Ga2TeS (P-6m2), P3m1 order with 0% unlike pairs by rev-vdW-DF2 -> energy relative to the P-3m1 ordering with 0% unlike pairs -0.275 meV per atom